In2SnTeO8 (Cmmm, orthorhombic) / r2SCAN / stiffness coefficient c11: 439 GPa / stiffness coefficient c12: 29.2 GPa / stiffness coefficient c13: 158 GPa / stiffness coefficient c22: 271 GPa / stiffness coefficient c23: 112 GPa / stiffness coefficient c33: 389 GPa
Cs4FeSbCl12 (P4/mmm, tetragonal) / r²SCAN+U+rVV10 / magnetic moment per atom: 0.0 μB per atom
RbNaMg2As2 (P4mm, tetragonal) / r²SCAN+rVV10 / computed smallest direct band-gap energy E_g,dir: 1.36 eV
BaAgInSn2 (I4mm, tetragonal) / r2SCAN / minimum Ag–In interatomic distance: 2.73 Å / minimum Ag–Sn interatomic distance: 2.84 Å / minimum Ba–In interatomic distance: 3.72 Å
LaZn2AlSi (Imm2, orthorhombic) / r2SCAN / wavelength of the reflectance dip: 560 nm / reflectivity at the bottom of the spectral dip: 52 %
Mg2HfPd3 (Cmmm, orthorhombic) / r2SCAN / DOS at the Fermi level (SOC included): 0.45 per eV per atom
Sr2LaZn6 (P6/mmm, hexagonal) / r2SCAN / Sr-4d N(E_F) per eV per Sr atom: 1.04 / La-5d N(E_F) per eV per La atom: 1.72 / La-4f N(E_F) per eV per La atom: 0.17 / Zn-3d N(E_F) per eV per Zn atom: 0.008
WFe4Ge (Imma, orthorhombic) / r2SCAN / computed E_gap with SO coupling: 0.00 eV